| formula | symmetry | case | theory | remark | result |
|---|---|---|---|---|---|
| HfOsP | P31m | - | N12-SX | - | DOS within ~0.4 eV of EF 0.342 states/eV per atom |
| tetragonal CoTaZrSi₂ | I-4m2 | - | r²SCAN | - | net magnetic moment μ 0.4 μB per atom |
| tetragonal GaAuSe₂ | P4₂/m | P(Se) defect, 1 in 16 | MS0 | doubtful: it includes the strain energy of another functional's geometry | substitution energy E_sub 1.7 eV |
| tetragonal Nb₂S | P4/nmm | (100)-oriented surface, 8.3 Å film | MVS | - | DOS within ~0.2 eV of EF 0.568 states/eV per atom |